First-principles data

At the r2SCAN+rVV10 level, TaN(11-20) [P-62m] deposited on Nb(110) shows a contact potential of 0.35 eV.